{"formula": "Sc6As2S", "sg": "C2/m", "case": "(110)-oriented surface, 7.0 Å film", "xc": "DFT (r2SCAN)", "work function φ [eV]": 3.45}
{"formula": "SrSnO3", "sg": "P2_1/m", "experiment": "SrSnO3 (Pnma): band gap = 3.93 eV", "xc": "hybrid DFT (HSE06)", "calculated widest gap in the density of states around EF [eV]": 4.018, "calculated HOMO-LUMO energy gap ΔEHL [eV]": 4.018}
{"formula": "ordered GaP0.125As0.5Sb0.375", "sg": "Cm", "case": "neutral P_Sb center (site 1 of 3), 32-atom cell, from the pure elements", "xc": "hybrid DFT (HSE06)", "defect formation energy [eV]": -0.45}
{"formula": "YAu2Al4Si", "sg": "P4/nmm", "case": "neutral Au_Si center, 32-atom cell", "xc": "r2SCAN+SOC", "electronic DOS in a window of about ±0.4 eV centered on the Fermi energy [states/eV per atom]": 0.239}
{"formula": "Na2LiSc6Nb3N12", "sg": "Fmm2", "xc": "r2SCAN+D3(BJ)", "formation enthalpy [eV/atom]": -1.64}
{"formula": "La3ZnN", "sg": "R-3c", "case": "(11-20)-oriented surface, 14.1 Å film", "xc": "hybrid DFT (HSE06)", "remark": "doubtful: it includes the strain energy of another functional's geometry", "surface energy [J m⁻²]": 0.98}
{"formula": "Co5Ga6", "sg": "Immm", "case": "(001) surface, 12.0 Å film", "xc": "MACE-MPA-0 (machine-learned potential)", "surface energy [J m⁻²]": 1.46}
{"formula": "ordered Hg0.5Zn0.5Se", "sg": "I-42d", "xc": "WC", "c11 [GPa]": 68.61, "c12 [GPa]": 50.05, "c13 [GPa]": 51.11, "c33 [GPa]": 68.59}
{"formula": "ordered Hf1.75Ti0.25Ir", "sg": "Imma", "case": "middle pair", "xc": "PET-OMAD-S (machine-learned potential)", "remark": "doubtful: the cells may differ in a second way, such as a distortion that only some of them made, so their differences needn't come from the stated change", "E(pair) − E(isolated defects) [eV]": -0.059}
{"formula": "MnCo3", "sg": "I4/mmm", "xc": "MACE-MPA-0 (machine-learned potential)", "c44 [GPa]": 121.6, "Hill-averaged Poisson ratio": 0.268, "vL (polycrystal) [km/s]": 5.299, "aggregate shear-wave velocity VS [km/s]": 2.985, "Debye temperature from elastic constants [K]": 441.5}
{"formula": "Mg2Zn3S3Te2", "sg": "R3m", "case": "(11-20) surface, 4.1 Å film", "xc": "hybrid DFT (HSE06)", "average nearest-neighbor distance [angstrom]": 2.348, "separation of the film's two opposite outermost atomic planes [angstrom]": 2.922, "minimum distance between any two atoms [angstrom]": 2.258}
{"formula": "TaCo4Al3", "sg": "I4/mmm", "case": "Zn_Al center (site 2 of 2), 1 in 12", "xc": "r2SCAN+rVV10", "electronic DOS in a window of about ±0.4 eV centered on the Fermi energy [states/eV per atom]": 0.402, "largest atomic spin magnetic moment [Bohr magnetons]": 0.765}